Calculated properties

[M06-SX] ZnTaVO6 in Cm, #8: computed E_g^dir = 4.584 eV
[DFT (PBEsol)] RaMoF6 in R-3m, #166, (11-20) plane strained biaxially by +1%: max. atomic spin moment m_s = 1.676 μB, ΔE vs. the undeformed cell = 0.412 meV per atom, mean in-plane stress (negative in compression) = 0.664 GPa
[r²SCAN+D3(BJ)] C6H6S6 in P21/c, #14, uniaxial strain ε = +1.6% along [010]: orientationally averaged effective hole mass (harmonic average) = 3.720 mₑ
[r2SCAN meta-GGA] BiAlPAs in Pmm2, #25: density of states within about 0.2 eV of the Fermi energy = 0.251 states/eV per atom
[r²SCAN+SOC] Nb6ZnBi2 in P-62m, #189: formation energy per atom = 0.14 eV atom⁻¹
[DD-PBE0] C10H6O6 in C2/c, #15: computed E_g^dir = 4.950 eV
[HSE06 hybrid DFT] BaRhSbO6 in P-31c, #163, using the BaRhBiO6 cell parameters: max. atomic spin moment m_s = 1.168 μB
[DFT (PBEsol)] TlCoF6 in R-3, #148: formation energy per atom = -1.72 eV atom⁻¹